{"compound": "Ti2TaNbN4", "space_group": "I4/mmm", "system": "(100) surface, 10.8 Å film", "method": "DFT-HSE06", "electronic DOS in a window of about ±0.2 eV centered on the Fermi energy [states/eV per atom]": 0.327}
{"compound": "Ca2MnI6", "space_group": "P-31m", "method": "rVV10", "net magnetic moment μ [μB per atom]": 0.56}
{"compound": "La5GaAl2", "space_group": "I4/mcm", "system": "In(Al) center, 1 in 8", "method": "DFT-PBEsol", "electronic DOS in a window of about ±0.4 eV centered on the Fermi energy [states/eV per atom]": 1.072}
{"compound": "K2NaCuF6", "space_group": "Fm-3m", "method": "HLE17", "maximum local spin moment [Bohr magnetons]": 0.995}
{"compound": "SnGe8C", "space_group": "R3m", "method": "DFT-PBEsol", "volume [Å3/atom]": 21.7}
{"compound": "MgPbS2(11-20) surface", "space_group": "R-3m", "system": "5.8 Å film", "method": "DFT (LDA)", "calculated direct gap Eg,dir [eV]": 0.177}
{"compound": "Ti10Ga3As3", "space_group": "P-62m", "system": "vanadium atom occupying a titanium lattice site (next to 2 As, 3 Ga and 10 Ti), 1 in 20", "method": "DFT-r2SCAN", "remark": "doubtful", "net magnetic moment of the simulation cell (spin only) [Bohr magnetons]": 0.111}
{"compound": "FeCo4Ge", "system": "film, in (100) orientation,, about 15 Å thick (on the ordered crystal's own axes)", "method": "DFT-PBEsol", "workfunction [eV]": 4.44}
{"compound": "BaSiP2O8", "space_group": "C2/m", "system": "Mo(Si) center, 1 in 4", "method": "DFT-PBEsol", "net magnetic moment of the simulation cell (spin only) [Bohr magnetons]": 2, "maximum local spin moment [Bohr magnetons]": 1.141}
{"compound": "CaCo4Sn6(001) surface", "space_group": "I-42m", "system": "4.6 Å film", "method": "mBEEF", "remark": "doubtful", "electronic DOS in a window of about ±0.2 eV centered on the Fermi energy [states/eV per atom]": 0.755}
{"compound": "HgZnS2(010) surface", "space_group": "Pmc21", "system": "13.8 Å film", "method": "HSEsol", "conduction band minimum below the vacuum level [eV]": 4.41}
{"compound": "AuCu2Zn", "space_group": "Pmm2", "method": "r²SCAN+SOC", "formation energy from the elements [eV atom⁻¹]": -0.10}
{"compound": "Sc3Ir2Co(10-10) surface", "space_group": "P-3m1", "system": "3.9 Å film", "method": "DFT-HSE06", "electronic DOS in a window of about ±0.2 eV centered on the Fermi energy [states/eV per atom]": 0.357, "spin polarization ratio near the Fermi energy [%]": 12.45, "maximum local spin moment [Bohr magnetons]": 1.698}
{"compound": "Sc2NiAl4Ge2(101) surface", "space_group": "I4/mmm", "system": "7.8 Å film", "method": "DFT-r2SCAN", "surface formation energy [J m⁻²]": 1.36}
{"compound": "Mg5NiO6", "space_group": "C2/m", "method": "DFT-r2SCAN", "maximum local spin moment [Bohr magnetons]": 1.642}
{"compound": "LiNbO3-type ZnGeO3", "system": "Se(Zn) center, 1 in 8", "method": "DFT-HSE06", "calculated largest energy gap near the Fermi level [eV]": 1.936, "calculated occupied-unoccupied gap [eV]": 1.306}
{"compound": "Hf4Zr2GaBi2", "space_group": "Amm2", "method": "DFT-PBEsol", "formation energy from the elements [eV atom⁻¹]": -0.41}
{"compound": "BaAu2GaSi(100) surface", "space_group": "P4/nmm", "system": "4.5 Å film", "method": "DFT-PBEsol", "remark": "doubtful", "workfunction [eV]": 3.00}
{"compound": "Mg8Ag6Sn(10-11) surface", "space_group": "R-3", "system": "12.8 Å film", "method": "DFT-PBEsol", "electronic DOS in a window of about ±0.2 eV centered on the Fermi energy [states/eV per atom]": 0.409}
{"compound": "stannite Cu2ZnSiTe4", "space_group": "I-42m", "method": "HSE12", "calculated largest energy gap near the Fermi level [eV]": 1.304, "calculated occupied-unoccupied gap [eV]": 1.304, "experimental value": "band gap = 1.47 eV (tetragonal)"}
{"compound": "Mo2Pd3(110) surface", "space_group": "I4/mmm", "system": "3.8 Å film", "method": "MEAM (force field)", "surface formation energy [J m⁻²]": 2.04}
{"compound": "Ta2Ru5As(100) surface", "space_group": "Pbam", "system": "5.4 Å film", "method": "DFT-PBEsol", "surface formation energy [J m⁻²]": 2.86}
{"compound": "GdMnGe2O7", "space_group": "Cmme", "system": "Se(O) center (next to 2 Ge), 1 in 28", "method": "RS-DDH", "remark": "doubtful", "calculated largest energy gap near the Fermi level [eV]": 2.354}
{"compound": "KHSe3(100) surface", "space_group": "P-1", "system": "12.6 Å film", "method": "DFT-PBEsol", "surface formation energy [J m⁻²]": 0.19}